## Si₇Se₁₂S₂ in No. 82, gap: HSE06, wavelength: 193, period: 100, width: 30, height: 150
Meep, on r²SCAN with the gap of HSE06 results
wire-grid extinction ratio at 193 nm: 46.5 dB
wire-grid transmittance at 193 nm: 27 %

## Pb2SeS in R-3m, temperature: 300
Boltzmann equation in r²SCAN results
mean width of the phonons, as a share of their frequency, at 300 K by the Boltzmann equation in r2SCAN: 11.29 %